{"formula": "hexagonal LiKS", "sg": "No. 194", "case": "(11-20) surface plane, 10.4 Å slab", "xc": "DFT (r2SCAN)", "CBM depth below vacuum [eV]": 1.54}
{"formula": "pyrite-type FeTe2", "sg": "No. 205", "case": "(001) surface plane, 15.4 Å slab", "xc": "r²SCAN+rVV10", "CBM depth below vacuum [eV]": 4.62}
{"formula": "cubic LiI", "case": "(110) surface plane, 4.2 Å slab", "xc": "r²SCAN+rVV10", "CBM depth below vacuum [eV]": 1.84, "measured": "LiI (Fm-3m): electron affinity 1.4 eV"}
{"formula": "trigonal MnYCsBr6", "sg": "No. 149", "case": "(11-20) surface plane, 10.5 Å slab", "xc": "DFT (r2SCAN)", "CBM depth below vacuum [eV]": 3.05}
{"formula": "orthorhombic ordered Cd0.5Zn0.5S0.5Se0.5", "sg": "No. 31", "case": "(100) surface plane, 6.1 Å slab", "xc": "DFT-PBEsol", "CBM depth below vacuum [eV]": 3.87}
{"formula": "CdGa4Bi4S", "sg": "R3m", "case": "(010) surface, 8.9 Å film", "xc": "hybrid DFT (HSE06)", "CBM depth below vacuum [eV]": 3.62}
{"formula": "orthorhombic Ga3NPAs", "sg": "No. 44", "case": "(010) surface plane, 3.7 Å slab", "xc": "DFT (r2SCAN)", "CBM depth below vacuum [eV]": 4.04}
{"formula": "monoclinic ordered SnS0.25Se1.75", "sg": "No. 8", "case": "atomically thin sheet, 2-layer slab", "xc": "HSE03", "remark": "doubtful", "CBM depth below vacuum [eV]": 5.13}
{"formula": "PtSn2S6", "case": "atomically thin sheet", "xc": "DFT-PBEsol", "CBM depth below vacuum [eV]": 4.84}
{"formula": "monoclinic Ca5As4P4", "sg": "No. 12", "case": "(010) surface plane, 6.0 Å slab", "xc": "HISS", "CBM depth below vacuum [eV]": 1.87}
{"formula": "PtLaAs", "case": "(110) slab, thickness t ≈ 7 Å (ordered-cell indices)", "xc": "hybrid DFT (HSE06)", "CBM depth below vacuum [eV]": 3.42}
{"formula": "SrCaCr2O8", "sg": "I-4m2", "case": "(100) surface, 3.7 Å film", "xc": "DFT-PBEsol", "CBM depth below vacuum [eV]": 4.23}
{"formula": "MgC2", "case": "(110) slab, t ≈ 14 Å, outermost C atoms replaced with Si", "xc": "hybrid DFT (HSE06)", "CBM depth below vacuum [eV]": 3.54}
{"formula": "tetragonal Rb2TeO2F4", "sg": "No. 87", "case": "(101) surface plane, 20.4 Å slab", "xc": "r²SCAN+D4", "CBM depth below vacuum [eV]": 2.54}
{"formula": "rhombohedral AcOH", "sg": "No. 166", "case": "(10-10) surface plane, 6.0 Å slab", "xc": "DFT (r2SCAN)", "CBM depth below vacuum [eV]": 1.96}
{"formula": "InScS3", "case": "neutral Va(S) center (next to 2 In and 1 Sc) in a sheet, calculated in a cell of 20 atoms", "xc": "BLYP", "remark": "doubtful", "CBM depth below vacuum [eV]": 4.86}
{"formula": "InGeS3", "case": "neutral Ge(S) center (site 3 of 3) in a sheet, calculated in a cell of 30 atoms", "xc": "DFT (LDA)", "remark": "doubtful", "CBM depth below vacuum [eV]": 4.84}
{"formula": "rhombohedral LaNaSe2", "sg": "No. 166", "case": "(11-20) surface plane, 13.0 Å slab", "xc": "DFT (r2SCAN)", "CBM depth below vacuum [eV]": 2.42}
{"formula": "triclinic KCl3", "sg": "No. 2", "case": "(001) surface plane, 7.6 Å slab", "xc": "DFT-PBEsol", "CBM depth below vacuum [eV]": 4.34}
{"formula": "monoclinic AuYSrSe3", "sg": "No. 11", "case": "(010) surface plane, 10.2 Å slab", "xc": "DFT (r2SCAN)", "CBM depth below vacuum [eV]": 3.85}
{"formula": "LiCl2", "sg": "P-1", "case": "(100) surface, 14.0 Å film", "xc": "HISS", "CBM depth below vacuum [eV]": 3.59}
{"formula": "hexagonal ZnBaGe", "sg": "No. 194", "case": "(11-20) surface plane, 8.8 Å slab", "xc": "hybrid DFT (HSE06)", "remark": "doubtful: this k-mesh is coarse for a metal", "CBM depth below vacuum [eV]": 2.59}
{"formula": "monoclinic Zn2CdRb2O4", "sg": "No. 12", "case": "(110) surface plane, 9.8 Å slab", "xc": "GAM", "CBM depth below vacuum [eV]": 2.26}
{"formula": "Sb6S4Te5", "case": "atomically thin sheet", "xc": "DFT (LDA)", "remark": "doubtful", "CBM depth below vacuum [eV]": 4.55}
{"formula": "cubic ReRb2Cl6", "sg": "No. 225", "case": "(111) surface plane, 23.0 Å slab", "xc": "DFT-PBEsol", "remark": "not the ground state", "CBM depth below vacuum [eV]": 4.28}
{"formula": "WMo4S4Se6", "sg": "Cm", "case": "sheet, 2 layers", "xc": "DFT (r2SCAN)", "remark": "doubtful", "CBM depth below vacuum [eV]": 4.38}
{"formula": "hexagonal ZnRbP", "sg": "No. 194", "case": "(11-20) surface plane, 4.1 Å slab", "xc": "HISS", "CBM depth below vacuum [eV]": 1.28}
{"formula": "monoclinic BaSbSe2F", "sg": "No. 14", "case": "atomically thin sheet, 2-layer slab", "xc": "r²SCAN+rVV10", "CBM depth below vacuum [eV]": 4.36}
{"formula": "orthorhombic NbRbS3", "sg": "No. 36", "case": "(010) surface plane, 18.2 Å slab", "xc": "hybrid DFT (HSE06)", "CBM depth below vacuum [eV]": 4.59}
{"formula": "NiAs-type BaO", "case": "(11-20) surface plane, 7.5 Å slab", "xc": "r²SCAN+rVV10", "CBM depth below vacuum [eV]": 0.64, "measured": "BaO (Fm-3m): electron affinity 1.3 eV"}
{"formula": "monoclinic In2Ag2GeO6", "sg": "No. 12", "case": "(010) surface plane, 9.5 Å slab", "xc": "DFT-PBEsol", "CBM depth below vacuum [eV]": 4.30}
{"formula": "rhombohedral ZrMgO3", "sg": "No. 148", "case": "(11-20) surface plane, 10.7 Å slab", "xc": "hybrid DFT (HSE06)", "CBM depth below vacuum [eV]": 2.30}